DFT results

A top Al atom (originally bonded to 3 F and 3 O) carrying 2 py (py = pyridine) on fluorinated α-Al2O3(0001), with 10.2 F per nm² (in a rebuilt form of the surface, 1.37 nm² cell) was studied in r2SCAN+rVV10 (remark: a state may be metastable; the surface has many rebuilt forms, and lower ones may exist), where its Δz(Al), outward positive equals 0.92 angstrom.